Computed values

1. hydroxylated monoclinic HfO2(-111), with 2.3 terminal OH and 2.3 bridging OH per nm², N atom (bonded to H and 2 C, and to Hf of the surface; donating an H bond to O) of intact adsorbed HNEt2, coverage 0.76 per nm²: HSE06 ΔSCF on r²SCAN+rVV10 geometries (remark: not checked against measurements) core-level N 1s binding-energy shift (relative to N bonded to H and 2 C in gaseous HNEt2) -0.09 eV
2. an O vacancy near the interface of amorphous La2O3 on amorphous SiO2, 4.0 Å into the amorphous La2O3 from interface 2, at a site bonded to 4 La: DFT-r2SCAN (remark: one site in one model; the glass itself may hold the carrier; the defect moves or rebonds away from this site; not converged with the cell's size; a lower structure may be missing; the same calculation in HSE06 missed its lab check) transition level above valence band of amorphous La2O3 (+2/0) 2.84 eV